Computed values

P21/c monoclinic phase of HfO2 with Ca dopants on 3.12% of cation sites and Mo co-dopants on 3.12%, fully relaxed, single Hf30CaMoO64 SQS by HSE06 on r2SCAN+rVV10 geometries (remark: not checked against measurements) -> shift of the highest occupied level from its position in the polar Pca2_1 phase, using anion alignment 0.01 eV, CBM relative to the polar Pca21 phase's CBM, anion-aligned -0.13 eV
amorphous In-Ga-Zn oxide (In:Ga:Zn = 4:1:1), O atom (neighbours Zn at 1.96 Å (which has 4 O), In at 2.11 Å (5 O), In at 2.15 Å (4 O), In at 2.40 Å (5 O); 2.64 Å from the defect) at an O vacancy holding two H (charge 0; as two H on metals; the missing O was bonded to 3 In and 1 Zn; nearest metals In at 2.2 Å, Zn at 2.2 Å, In at 2.3 Å, In at 2.5 Å and Ga at 3.2 Å) by HSE06 on r2SCAN geometries (remark: such values missed their lab check; a learned potential made the glass) -> nuclear quadrupole coupling constant C_Q of ¹⁷O 2.72 MHz, electric field gradient asymmetry parameter 0.65
In-Ga-O in the amorphous phase (In:Ga at. ratio 2:1), O atom (bonded to 2 In and 1 Ga at 1.86 to 2.13 Å), quenched structure 4, no defects by r2SCAN with semicore states (remark: such values missed their lab check; a learned potential made the glass) -> nuclear quadrupole coupling constant C_Q of ¹⁷O 5.30 MHz
AlN, aluminum vacancy defect paired with nitrogen-site sulfur, minimum-energy configuration at every charge state by DD-r2SCAN (remark: not checked against measurements) -> relaxation volume ΔV_rel of the 0 charge state 10.8 Å³, slope of the defect formation energy versus biaxial strain in the (001) plane (tensile positive) for charge state 0 -166 meV/%, rate of change of the formation energy with uniaxial-stress tensile strain along [100], q = 0, lowest value over orientations -84 meV/%, dE_f/dε for uniaxial stress ∥ [100] (ε > 0 in tension, q = 0, max. over orientations) -47 meV/%
interstitial hydrogen near the Si3N4/Si(111) heterointerface, 0.9 Å inside a-Si3N4 from interface 1, N coordination number 1 (q = +1) and 1 (q = -1) by HSE06 (remark: one site in one model; a metastable level; the H stays a proton, with its electrons on the stack's own atoms; this method missed its lab check; includes rebonding) -> mass-weighted atomic displacement on charge capture or emission, ΔQ (0/-1) 10.0 amu^½ Å
gas-phase ligand exchange between SiH2(CH3)2 and BH3 to form SiH3CH3 and BH2CH3 by PBE0-D3(BJ)//ωB97X-D3(BJ) (remark: not checked against measurements) -> ΔH of reaction at 298 K -15.5 kJ/mol
bilayer of GaSe-type GaInS2 (S-Ga-In-S from the bottom) on GaSe in AbbA CbbC stacking, bottom-up stacking notation, uppercase anions, strained into a commensurate 1×1 cell by HSE06 on r2SCAN+rVV10 geometries (remark: not checked against measurements) -> VBM relative to the vacuum level above (at 0.14 of the way from Γ to K) -6.553 eV, layer 1 character of the valence-band maximum (bottom layer = 1) 72 %, layer 2 character of the valence-band maximum (bottom layer = 1) 28 %, conduction band edge at Γ with respect to the vacuum level above the slab -4.315 eV, proportion of the conduction-band-edge state localised in layer 1 from the bottom 10 %, proportion of the conduction-band-edge state localised in layer 2 from the bottom 90 %
amorphous In-Zn oxide (In:Zn = 1:3), O atom (neighbours Zn at 1.95 Å (which has 4 O), Zn at 1.97 Å (4 O), Zn at 1.97 Å (4 O), Zn at 2.05 Å (6 O); 3.33 Å from the defect) at interstitial H (charge -1; as H on metal; nearest metals Zn at 1.6 Å, Zn at 1.9 Å, In at 2.2 Å, Zn at 3.0 Å and Zn at 3.1 Å) by r2SCAN ΔSCF (remark: not checked against measurements; a learned potential made the glass; usually not the lowest form at this charge; without the cell's charged background, about 0.2 eV higher per unit of positive charge) -> O 1s XPS binding energy shift vs. the mean over O atoms in the defect-free film -0.40 eV
In-Ga-O in the amorphous phase (In:Ga at. ratio 1:5), Ga atom (bonded to 4 O; 3.87 Å from the defect) at an O vacancy (charge 0; the missing O was bonded to 1 In and 2 Ga; nearest metals Ga at 1.4 Å, In at 1.7 Å, Ga at 2.6 Å, Ga at 3.5 Å and Ga at 3.5 Å) by HSE06 on r2SCAN geometries (remark: such values missed their lab check; a learned potential made the glass; includes a lasting rearrangement of the glass) -> ⁷¹Ga quadrupolar coupling constant C_Q -15.2 MHz
bare Ta(110) surface, surface Ta atom (bonded to 10 Ta, and to 2 Si of the adsorbate; 0.1 Å below the adsorbate-free surface's top heavy atom) beside reacted Si2Cl6 (split into ClSi (on Ta), 5 × Cl (on Ta) and Si (on Ta)), 0.81 nm⁻² coverage by RPBE ΔSCF on r2SCAN+rVV10 geometries (remark: its lab check passed, but had no case like this; other products may be lower) -> E_B(Ta 4f7/2) (E_F = 0, calibrated to one experimental line) 21.44 eV, ΔE_B(Ta 4f7/2) relative to the substrate line -0.12 eV
amorphous HfO2 with an unpassivated surface, etch step COF2(g) → COF (on 1 Hf and 1 O) + F (on 2 Hf), with the surface's O-Hf formed, and Hf-O and O-Hf parted (COF2 breaking its C-F bond), surface unit cell of 1.19 nm² by r2SCAN+rVV10 (remark: one patch of a glass that a learned potential made) -> zero-point correction to the adsorption energy before reaction 0.05 eV, ZPE(product) − ZPE(separated reactants) 0.05 eV
low-density amorphous InGaZnO4 (4.75 g/cm³), O atom (bonded to 1 In and 2 Zn; 2.72 Å from the defect) at an O vacancy with one H 4.1 Å away (charge +1; as H on metal; the missing O was bonded to 2 Ga and 1 Zn; the metals nearest to the vacant site are Zn at 2.0 Å, Ga at 2.5 Å, Ga at 3.3 Å, In at 3.6 Å and In at 3.7 Å) by r²SCAN (remark: such values missed their lab check; a learned potential made the glass; includes a lasting rearrangement of the glass) -> nuclear quadrupole coupling constant C_Q of ¹⁷O 5.48 MHz, electric field gradient asymmetry parameter 0.04
amorphous In-Zn oxide (In:Zn = 2:1), hydroxyl's O at interstitial H (charge -1; with two electrons trapped on metals) by HSE06 ΔSCF on r2SCAN geometries (remark: a learned potential made the glass; most sites may ionize in a larger cell; some sites aren't minima in HSE06; most sites include a lasting rearrangement of the glass; most sites are probably less stable than at charge +1) -> site-to-site variation (1σ) in the O 1s core-level shift across 33 sites 0.37 eV
amorphous In-Zn oxide (In:Zn = 5:1), O atom (bonded to 2 In and 1 Zn; 2.66 Å from the defect) at an O vacancy holding two H (charge 0; as two H on metals; the missing O was bonded to 3 In; nearest metals In at 2.0 Å, In at 2.3 Å, In at 2.5 Å, Zn at 2.9 Å and In at 3.4 Å) by HSE06 on r2SCAN geometries (remark: such values missed their lab check; a learned potential made the glass) -> nuclear quadrupole coupling constant C_Q of ¹⁷O 5.14 MHz
Si, tin substitutional paired with an aluminum substitutional, total spin moment of 1 μB in the 0 charge state and 0 μB in the -1 charge state by DD-r2SCAN (remark: the pair isn't bound at some charges; from an extrapolated curve; such values missed their lab check) -> Franck–Condon relaxation energy in charge state 0 after a vertical transition from charge state -1 0.10 eV, S_HR in charge state 0, from the geometry of charge state -1 4.5
CuAu-I ordered As2GaIn, hydrogen at an interstitial site paired with gallium-site beryllium, In and Ga in alternate (001) planes (the real alloy is mostly random), charge 0, atom: Be with 3 As at 2.22 to 2.25 Å, part of the defect by r2SCAN ΔSCF (remark: such values missed their lab check, which had only other elements; one k-point can split like atoms by about 0.3 eV) -> Be 1s core-level shift with respect to Be_Ga in the -1 charge state 0.59 eV
dissociation of adsorbed RuF4 into adsorbed RuF3 and F on the Al/Ru-terminated RuAl(110) surface by rev-vdW-DF2 (remark: this method puts whole depositions too far uphill) -> ΔE_rxn (species adsorbed separately) -0.66 eV
SiO2 film on the Si(001) substrate in model 3, O atom (bonded to 2 Si at 1.62 to 1.64 Å with an angle of 144°; 4.1 Å from the defect's centre; 0.6 Å into the amorphous SiO2 from the interface) at a Si vacancy with added H (charge 0; spin moment 1 μB; 3.0 Å into the Si from the interface) in a stack by r2SCAN ΔSCF on HSE06 geometries (remark: atoms' shifts narrowly missed their lab check; one small model of the interface; the mean of any spin-split line; atoms move off their sites) -> O 1s XPS peak shift toward higher binding energy from the average position inside the amorphous SiO2 before the defect is introduced -0.81 eV
polar orthorhombic (Pca21) Hf0.5Zr0.5O2 with Be on 3.12% of the cation sites and compensating vacancies on 1.56% of the O sites, clamped to the polar phase's (111) plane at +2% biaxial strain, in its own lowest orientation, one quasi-random Zr16Hf15BeO63 cell by PBEsol (remark: not checked against measurements) -> minimum pseudocubic lattice parameter 5.081 angstrom, pseudocubic lattice parameter b_pc, with a_pc ≤ b_pc ≤ c_pc 5.099 angstrom, longest edge of the pseudocubic cell 5.273 angstrom
bare (1-102)-oriented α-Al2O3 substrate, ordered monolayer of the alcohol C12H26O (R-OH → RO* + H*, R = dodecyl, H* on a surface anion), grafting density 2.74 molecules/nm², 2 per simulation cell by rev-vdW-DF2 (remark: this kind of calculation missed its lab check) -> adlayer thickness from the outermost atom of the uncoated surface to that of the adsorbates, disregarding hydrogen 8.6 angstrom
In-Ga-O in the amorphous phase (In:Ga at. ratio 3:1), In atom (bonded to 5 O; 3.99 Å from the defect) at an O vacancy (charge +2; the missing O was bonded to 3 In; nearest metals In at 2.5 Å, In at 2.6 Å, In at 2.9 Å, Ga at 3.1 Å and In at 3.2 Å) by r²SCAN (remark: not checked against measurements; a learned potential made the glass; includes a lasting rearrangement of the glass; without the cell's charged background, about 0.2 eV higher per unit of positive charge; with the core hole its sign may differ) -> initial-state In 1s core-level shift (CLS) from the mean In binding energy in the defect-free film 0.21 eV, ΔE_B(In 1s, initial state) with respect to the same site in the defect-free cell 0.01 eV
In-Ga-O in the amorphous phase (In:Ga at. ratio 1:1), O atom (bonded to 2 In and 2 Ga at 1.86 to 2.44 Å), quenched structure 7, no defects by r2SCAN with semicore states (remark: such values missed their lab check; a learned potential made the glass) -> nuclear quadrupole coupling constant C_Q of ¹⁷O -2.87 MHz
Cu on the Mo site at the coincidence interface between tetragonal MoSi2(110) and N-terminated TiN(111), one solute atom per 0.71 nm², with TiN strained 0.9% and 0.6% to fit a 4:9 surface-cell match at 0.1° rotation by PBEsol (remark: not checked against measurements; an idealized interface, with no sites tried inside the TiN; the solute relaxes over 1 Å off that site) -> energy change on moving the solute from a substitutional site in bulk MoSi2 to the most stable segregation site -2.28 eV
Co_Si substitutional defect at the (131) twin boundary in C54-type TiSi2, Γ = 1/0.73 atoms/nm², orthorhombic axes labelled so that a < b < c by PBEsol (remark: not checked against measurements) -> energy change on moving the solute from a substitutional site in bulk TiSi2 to the most stable segregation site -1.48 eV
lone Ir adatom at a square-microfaceted A step on Hf(0001) by PBEsol (remark: the same calculation in r2SCAN+rVV10 missed its lab check on barriers) -> migration barrier on the upper terrace, by hopping 0.480 eV, hopping activation energy along the base of the step 0.819 eV, descent saddle-point energy for the hop mechanism, relative to the upper-edge adsorption site 0.865 eV, Ehrlich–Schwoebel barrier for hopping (step-descent saddle energy minus terrace saddle energy) 0.378 eV, energy barrier for an adatom at the upper step edge to descend by exchange with a step-edge atom 0.569 eV, Ehrlich-Schwoebel (ES) barrier, exchange mechanism, as descent saddle minus terrace saddle 0.082 eV
Ga-Zn-O in the amorphous phase (Ga:Zn at. ratio 1:2), O atom (neighbours Zn at 1.86 Å (which has 3 O), Ga at 1.87 Å (4 O), Ga at 1.97 Å (4 O); 2.21 Å from the defect) at an O vacancy (charge +2; the missing O was bonded to 1 Ga and 3 Zn; nearest metals Ga at 2.1 Å, Zn at 2.2 Å, Zn at 2.4 Å, Zn at 3.1 Å and Zn at 3.1 Å) by r2SCAN with half a core hole (remark: such values missed their lab check; a learned potential made the glass) -> O K-edge XAS onset shift vs. the same atom in the defect-free structure -0.32 eV, O K-edge XANES centroid shift (same atom, with defect minus without) -0.26 eV
interstitial C near the interface of SiO2 on 4H-SiC(11-20), 1.3 Å into the amorphous SiO2 from interface 2, bonded to 1 C + 1 H + 1 O + 1 Si at charge +2, bonded to 1 O + 2 Si at charge -2 by HSE06 (remark: one site in one model; the defect moves or rebonds away from this site) -> net spin magnetic moment in charge state +1 1 Bohr magnetons, minimum bond length at the C atom (C–H bond), charge state +1 1.072 angstrom, atomic charge of C in the intrinsic atomic orbital basis, charge state +1 -0.22 e, largest Hirshfeld-projected spin on any one atom, an C atom, charge state +1 0.34 Bohr magnetons
Ga-Zn-O in the amorphous phase (Ga:Zn at. ratio 5:1), H atom (of a hydroxyl; nearest O at 0.963 and 2.45 Å; its O has Ga at 1.92 Å (which has 5 O), Zn at 2.04 Å (5 O)) at interstitial H (charge -1; as a hydroxyl; nearest metals Zn at 2.5 Å, Ga at 2.5 Å, Ga at 2.5 Å, Ga at 2.6 Å and Ga at 2.8 Å) by HSE06 on r2SCAN geometries (remark: such values missed their lab check, which had only other elements; a learned potential made the glass; metals trap two of the electrons; includes a lasting rearrangement of the glass) -> ²H quadrupole coupling constant C_Q 0.312 MHz, electric field gradient asymmetry parameter 0.04
parallel-oriented AlSe-on-ZrS2 heterobilayer (GaSe-type AlSe), AbC-BccB, bottom-up stacking notation, uppercase anions, strained into a commensurate 1×1 cell by LDA (remark: not checked against measurements) -> VBM relative to the vacuum level above -6.029 eV, conduction band minimum relative to the top vacuum level -5.387 eV
one He atom on free-standing graphene with a divacancy rebuilt as three pentagons and three heptagons by transition-state theory on RPBE-D3(0) on r2SCAN+rVV10 geometries (remark: not checked against measurements; rough, by a factor of ten or more; no tunnelling) -> log10 of the permeation rate per pore in s⁻¹ from the gas at 1 bar and 25 °C -81.6, log10 of the permeation rate per pore in s⁻¹ from the gas at 1 bar and 400 °C -32.6
amorphous In-Ga oxide (In:Ga = 1:2), O atom (neighbours Ga at 1.85 Å (which has 4 O), Ga at 1.90 Å (5 O), In at 2.11 Å (5 O); 2.6 Å from the defect) at an O vacancy (charge +2; the missing O was bonded to 3 Ga; nearest metals Ga at 1.8 Å, Ga at 2.1 Å, Ga at 2.8 Å, In at 3.1 Å and Ga at 3.5 Å), 1 eV broadening, energy scale calibrated to ZnO's measured peak by LAK with a full core hole on r2SCAN geometries (remark: such values missed their lab check; a learned potential made the glass) -> photon energy at which the O K-edge absorption cross section first reaches 0.25 Mb 532.63 eV, centroid energy of the O K-edge absorption spectrum between 528 and 548 eV 538.96 eV, oxygen K-edge absorption peak energy (1st of 2 peaks) 534.6 eV, absorption peak position E_peak at the O K edge (peak 2 of 2) 541.2 eV
Ce-doped MgZnO2 (Pmc2₁), 12.5% Ce_Mg, 2.6×10²¹ cm⁻³, ordered alloy supercell, periodic charge-neutral doping, pristine r2SCAN lattice constants, SOC not included by TASK on r2SCAN geometries (remark: not checked against measurements) -> Ce contribution to the conduction band minimum 6.5 %, difference in conduction band edge energy between spin channels (minority minus majority) 0.117 eV